Simulation summary

crystal, system, theory, remark, total ionisation cross section σ_ion for 70 eV electrons [Å²], total ionisation cross section σ_ion for 100 eV electrons [Å²], total ionisation cross section σ_ion for 200 eV electrons [Å²], total ionisation cross section σ_ion for 500 eV electrons [Å²], total ionisation cross section σ_ion for 1000 eV electrons [Å²]
gaseous SiCl2(NH2), name: amidodichlorosilicon, binary-encounter-Bethe (BEB) theory on G0W0 levels//ωB97X-D3(BJ), not checked against measurements, 12.7, 12.1, 9.32, 5.32, 3.19
gaseous PdBr2, name: palladium dibromide, binary-encounter-Bethe (BEB) theory on G0W0 levels//ωB97X-D3(BJ), not checked against measurements, 14.6, 14.0, 11.1, 6.49, 3.93
gaseous SbClBr, name: bromochloroantimony, binary-encounter-Bethe (BEB) theory on G0W0 levels//ωB97X-D3(BJ), not checked against measurements, 12.5, 11.5, 8.49, 4.69, 2.77
gaseous TeBr4, name: tellurium tetrabromide, binary-encounter-Bethe (BEB) theory on G0W0 levels//ωB97X-D3(BJ), not checked against measurements, 22.3, 20.5, 15.1, 8.33, 4.92
gaseous Sn(OtBu)2, name: bis(tert-butoxo)tin, binary-encounter-Bethe (BEB) theory on G0W0 levels//ωB97X-D3(BJ), not checked against measurements, 31.5, 30.6, 24.2, 14.1, 8.55
gaseous GaCl(OEt), name: chloro(ethoxo)gallium, binary-encounter-Bethe (BEB) theory on G0W0 levels//ωB97X-D3(BJ), not checked against measurements, 13.9, 13.6, 11.1, 6.81, 4.24
gaseous IMe, "name: 1,3-dimethylimidazol-2-ylidene", binary-encounter-Bethe (BEB) theory on G0W0 levels//ωB97X-D3(BJ), not checked against measurements, 17.0, 16.5, 13.2, 7.73, 4.69
gaseous AuMe(CNMe), name: methyl(methyl isocyanide)gold, binary-encounter-Bethe (BEB) theory on G0W0 levels//ωB97X-D3(BJ), not checked against measurements, 17.6, 17.2, 13.7, 8.15, 4.96